Calculations on Nb_3 on hydroxylated monoclinic HfO2(-111), terminal OH density 2.3 nm⁻², bridging OH density 2.3 nm⁻² (lowest-energy non-flat-lying structure) with r2SCAN+rVV10 yield a minimum Nb–Nb distance within the cluster of 2.24 angstrom, a shortest interatomic distance to O in the surface of 2.18 angstrom, a net atomic charge summed over the cluster, Bader method of 0.83 e, a Hirshfeld net spin population N↑ − N↓ of the cluster of 0.6 Bohr magnetons and a cluster–substrate binding energy excluding the relaxation of the detached cluster (positive = bound) of 4.68 eV.

Calculations on 6-atom Nb cluster on clean W2N(001) in the tetragonal β-Mo2N structure type (lowest-energy non-flat-lying structure) with DFT-PBEsol (remark: the surface is metastable, as it has a lower form) yield a minimum Nb–Nb distance within the cluster of 2.45 angstrom, a shortest interatomic distance to N in the surface of 2.05 angstrom, a net atomic charge summed over the cluster, Bader method of 1.94 e, a Hirshfeld net spin population N↑ − N↓ of the cluster of 0.0 Bohr magnetons and a cluster–substrate binding energy excluding the relaxation of the detached cluster (positive = bound) of 23.55 eV.